r²SCAN run on Ba5MgTe5S [Cm] finished: mean distance from the Ba site to its 6 nearest neighbours = 3.461 Å
PBEsol run on BaMg2Hg3O6 [C2/m] finished: mean distance from the Ba site to its 6 nearest neighbours = 2.629 Å
r²SCAN run on Sr2BaNbO6 [C2/m] finished: mean distance from the Ba site to its 6 nearest neighbours = 2.624 Å